Simulation summary

FeIr$_4$ in No. 12 was studied in PBEsol, where its transverse sound velocity v$_t$ of the polycrystalline aggregate equals 3.114 km s⁻¹ and its Θ$_D$ (elastic) equals 432.2 K.
Ni2PdCuIn8 in P422 was studied in PBEsol, where its transverse sound velocity v$_t$ of the polycrystalline aggregate equals 1.667 km s⁻¹ and its Θ$_D$ (elastic) equals 210.8 K.